1T-TiSe2 [P-3m1] | optB88-vdW | density of states within about 0.4 eV of the Fermi level: 0.303 states/eV per atom
Mo1 S2 Se2 Ta1 [P-6m2] | PBE+D3(BJ) (remark: doubtful) | density of states within about 0.4 eV of the Fermi level: 0.397 states/eV per atom